Simulation summary

At the r²SCAN+D3(BJ) level, a neutral strontium interstitial in SrPt2Zn3 (P6/mmm) (36-atom cell) shows a density of electronic states g(E) within roughly 0.4 eV on either side of the Fermi level of 0.387 states/eV per atom.